* TiSnO4 in I-4m2: HSE06 calculated energy band gap 4.0 eV
* Zr2Co2SnTe in P-4m2: r2SCAN+rVV10 calculated energy band gap 1.0 eV